RuH₂(PF₃)* → RuH(PF₃)* + H* on Ru(0001); harmonic transition-state theory on optB88-vdW//rev-vdW-DF2 (remark: the same calculation in rev-vdW-DF2 missed its lab check on barriers; the barrier may be too low, as DFT didn't follow the whole path); log10 of the forward rate constant in s⁻¹ (200 °C): 12.0; log10 of the forward rate constant in s⁻¹ (300 °C): 12.2; log10 of the forward rate constant in s⁻¹ (400 °C): 12.3